With r2SCAN, we obtain for a neutral Ru vacancy in RuSe2 (Pa-3) (24-atom cell, Se-rich) a formation energy of 1.25 eV.
Calculations on an Au dopant on a Cu site (AuCu) (site 2 of 2) in Cu$_{3}$Sn (I4/mmm) (site fraction 1/24) with r2SCAN+rVV10 yield a substitution energy of 0.05 eV.
Calculations on the (101) surface plane of AuAlS$_{2}$ (P4$_{2}$/m) (film 12.5 angstroms in thickness) with mTASK yield a computed band gap of 3.81 eV.
Calculations on AgCu2Al2 (P4/mbm) with HSE06 yield a density of states within about 0.4 eV of the Fermi level of 0.196 states/eV per atom.
Calculations on a Mo dopant on a Ti site (MoTi) in A15 Ti$_{3}$Au (site fraction 1/24) with r2SCAN yield a substitution energy of 0.28 eV.
With PBEsol, we obtain for LaRuSbO$_{6}$ (P312) a volume of 13.7 Å³/atom.
Calculations on HoPO4 (I41/amd) with r2SCAN yield a largest spin moment on one atom of 3.894 μB.
With r2SCAN, we obtain for the (110) surface of RhSbO4 (I41md) (11.6 Å film) an ionization energy of 6.48 eV.
Calculations on a neutral Cu vacancy in Ti2CuAl (Pmmm) (32-atom cell) with PBEsol yield a density of states within about 0.4 eV of the Fermi level of 0.934 states/eV per atom.
Calculations on the (110) surface plane of Mg$_{4}$Sc$_{5}$Rh (P4/mmm) (film 9.2 angstroms in thickness) with AM05 yield a work function of 2.84 eV.
With DD-r2SCANH+SOC, we obtain for a neutral O vacancy (site 3 of 4) in SnZrGe2O7 (C2) (33-atom cell) a computed widest gap near the Fermi level of 4.489 eV and a computed gap between filled and empty levels of 4.489 eV.
With r2SCAN+SOC, we obtain for a Hf dopant on a Ta site (HfTa) in Ti$_{5}$Ta (P$\bar{6}$2m) (site fraction 1/6) a density of states within about 0.4 eV of the Fermi level of 1.293 states/eV per atom.